DFT results

crystal; symmetry; system; functional; PBEsol-1/2 band gap with the correction on Se 4p [eV]
rhodium iridium selenide RhIrSe3; R-3; shells: Se 4p; PBEsol-1/2 on Se 4p; 0.48